[Y(C2HO4)(H2O)6]²⁺(aq) + H2O(aq) ⇌ [Y(C2O4)(H2O)7]⁺(aq) + H⁺(aq), ligand, in any protonation state: oxalate by ωB97M-V/C-PCM//B3LYP-D4 with no outer waters and a literature proton hydration energy (remark: the same calculation in ωB97M-V/SMD missed its lab check) -> ionisation constant pKa at 25 °C -2.7
dissociation step [Au(NH2OH)(H2O)]⁺ = [Au(NH2OH)(OH)] + H⁺ (aqueous), ligand, in any protonation state: hydroxylamine by ωB97M-V/SMD//B3LYP-D4 with 12 explicit outer waters (remark: this method missed its lab check; the method's mean absolute error on like measurements is 1.6 log units) -> ionisation constant pKa at 25 °C 6.6, standard Gibbs energy of reaction (ΔrG°) at 25 °C 37.9 kJ mol⁻¹